Computed values

* Mn2SnS6 (space group C2/m), at 300 K: r²SCAN+rVV10 frequency below which heat is carried in 100 nm grains (50%) 88 cm-1, frequency below which heat is carried in 100 nm grains (90%) 160 cm-1
* NiPSe3 (space group C2/m), at 300 K: r²SCAN+rVV10 frequency below which heat is carried in 100 nm grains (50%) 59 cm-1, frequency below which heat is carried in 100 nm grains (90%) 107 cm-1
* Sr6YMn(BO3)6 (space group P-1), at 600 K: r²SCAN+U frequency below which heat is carried in 100 nm grains (50%) 57 cm-1, frequency below which heat is carried in 100 nm grains (90%) 203 cm-1
* Gd4Hf3O12 (space group P-1), at 600 K: DFT (r2SCAN) frequency below which heat is carried in 100 nm grains (50%) 65 cm-1, frequency below which heat is carried in 100 nm grains (90%) 173 cm-1
* Ca4As2Te (space group Fd-3m), at 600 K: r²SCAN+rVV10 frequency below which heat is carried in 100 nm grains (50%) 55 cm-1, frequency below which heat is carried in 100 nm grains (90%) 113 cm-1
* Sc2Te3 (space group P2_1/m), at 300 K: r²SCAN+rVV10 frequency below which heat is carried in 100 nm grains (50%) 47 cm-1, frequency below which heat is carried in 100 nm grains (90%) 108 cm-1
* MgGaAlO4 (space group P4122), at 300 K: DFT (r2SCAN) frequency below which heat is carried in 100 nm grains (50%) 144 cm-1, frequency below which heat is carried in 100 nm grains (90%) 311 cm-1
* NaCrSeS (space group R3m), at 600 K: DFT (r2SCAN) frequency below which heat is carried in 100 nm grains (50%) 93 cm-1, frequency below which heat is carried in 100 nm grains (90%) 169 cm-1
* ThAgPO (space group P4/nmm), at 600 K: DFT (r2SCAN) (remark: These force constants put the top of the spectrum at 499 cm⁻¹, where frozen waves give 563, so the fit is doubtful) frequency below which heat is carried in 100 nm grains (50%) 87 cm-1, frequency below which heat is carried in 100 nm grains (90%) 350 cm-1
* SrTeO3 (space group P2_1/c), at 300 K: DFT (r2SCAN) frequency below which heat is carried in 100 nm grains (50%) 48 cm-1, frequency below which heat is carried in 100 nm grains (90%) 140 cm-1
* CaMg2N2 (space group P-3m1), at 600 K: DFT (r2SCAN) frequency below which heat is carried in 100 nm grains (50%) 162 cm-1, frequency below which heat is carried in 100 nm grains (90%) 407 cm-1
* Ni2HfSnO6 (space group R3), at 300 K: r²SCAN+U frequency below which heat is carried in 100 nm grains (50%) 84 cm-1, frequency below which heat is carried in 100 nm grains (90%) 212 cm-1
* NaInSe2 (space group R-3m), at 300 K: DFT (r2SCAN) frequency below which heat is carried in 100 nm grains (50%) 72 cm-1, frequency below which heat is carried in 100 nm grains (90%) 147 cm-1
* ZnIrTaO6 (space group P4_2nm), at 600 K: DFT (r2SCAN) frequency below which heat is carried in 100 nm grains (50%) 66 cm-1, frequency below which heat is carried in 100 nm grains (90%) 230 cm-1
* MgCo3MnO8 (space group C2), at 300 K: r²SCAN+U frequency below which heat is carried in 100 nm grains (50%) 154 cm-1, frequency below which heat is carried in 100 nm grains (90%) 334 cm-1
* Pr2O2(CN2) (space group P-3m1), at 300 K: DFT (r2SCAN) frequency below which heat is carried in 100 nm grains (50%) 91 cm-1, frequency below which heat is carried in 100 nm grains (90%) 174 cm-1
* ZnCoP2O7 (space group P21/c), at 300 K: r²SCAN+U frequency below which heat is carried in 100 nm grains (50%) 69 cm-1, frequency below which heat is carried in 100 nm grains (90%) 199 cm-1
* PtGe2Te2S2 (space group C2/m), at 600 K: r²SCAN+rVV10 frequency below which heat is carried in 100 nm grains (50%) 55 cm-1, frequency below which heat is carried in 100 nm grains (90%) 128 cm-1
* NiMnO2(OH) (space group Cmc2_1), at 300 K: r²SCAN+U frequency below which heat is carried in 100 nm grains (50%) 136 cm-1, frequency below which heat is carried in 100 nm grains (90%) 287 cm-1
* Na2Ta4O11 (space group R-3c), at 300 K: DFT (r2SCAN) frequency below which heat is carried in 100 nm grains (50%) 78 cm-1, frequency below which heat is carried in 100 nm grains (90%) 363 cm-1
* Cu2MgO4 (space group R3m), at 300 K: DFT (r2SCAN) frequency below which heat is carried in 100 nm grains (50%) 92 cm-1, frequency below which heat is carried in 100 nm grains (90%) 230 cm-1
* MgNiO2 (space group I41/amd), at 600 K: r²SCAN+U frequency below which heat is carried in 100 nm grains (50%) 131 cm-1, frequency below which heat is carried in 100 nm grains (90%) 370 cm-1
* antiperovskite Li3OBr (space group Pm-3m), at 300 K: DFT (r2SCAN) frequency below which heat is carried in 100 nm grains (50%) 97 cm-1, frequency below which heat is carried in 100 nm grains (90%) 360 cm-1
* Rb2Si4O9 (space group P6_3/m), at 300 K: DFT (r2SCAN) frequency below which heat is carried in 100 nm grains (50%) 137 cm-1, frequency below which heat is carried in 100 nm grains (90%) 420 cm-1